Within r2SCAN+rVV10, TiBr4 on hydroxylated α-quartz SiO2(0001) with 9.7 geminal (Q2) silanols per nm² (molecular adsorption, coverage 0.70 nm⁻²) (remark: this method missed its lab check) is found to have an adsorption energy E_ads (negative = exothermic) of -0.67 eV.
Within r2SCAN+rVV10, RuCp2 adsorbed on Si(111), with one Cl on each top Si atom (coverage 0.87 per nm², intact) (remark: not checked against measurements; the gap nearly closes, so it's sensitive to the cell and method) is found to have an adsorption energy E_ads (negative = exothermic) of -0.45 eV.